{"compound": "amorphous form of InGaZnO₄", "system": "Zn atom (with a share of the trapped electrons; neighbours O at 1.93, 1.99 and 2.12 Å; nearest metal In at 2.69 Å; 2.92 Å from the defect) at interstitial H (charge -1; as a hydroxyl; nearest metals Ga at 2.5 Å, In at 2.6 Å, Zn at 2.8 Å, Zn at 2.9 Å and In at 3.1 Å)", "method": "DFT-r2SCAN", "remark": "such values missed their lab check; a learned potential made the glass; it may ionize in a larger cell; metals trap two of the electrons, and in HSE06 such forms are almost never as stable as charge +1", "⁶⁷Zn NMR quadrupolar coupling parameter C_Q [MHz]": 32.9, "electric field gradient asymmetry parameter": 0.63}